* CaPtO3 (Cmcm): PBEsol, Reuss's bound at 300 K PBEsol Reuss bulk modulus KR at 300 K 155.4 GPa
* Tb4PtGa12 (Im-3m): PBEsol, Reuss's bound at 300 K PBEsol Reuss bulk modulus KR at 300 K 85.9 GPa
* Be1 Li6 O4 (P63mc, hexagonal): PBEsol, Reuss's bound at 300 K PBEsol Reuss bulk modulus KR at 300 K 83.8 GPa
* B6 Mg4 O12 Te1 (I-43m, cubic): PBEsol, Reuss's bound at 300 K PBEsol Reuss bulk modulus KR at 300 K 160.6 GPa